| compound | system | method | remark | C_Q (e²qQ/h) of ¹⁷O [MHz] |
|---|---|---|---|---|
| amorphous InGaZnO4 cooled from the melt at 3 K/ps | O atom (bonded to 1 In, 1 Ga and 2 Zn at 1.84 to 2.24 Å), defect-free, quenched sample 3 | HSE06 on r2SCAN geometries | such values missed their lab check; a learned potential made the glass | -2.97 |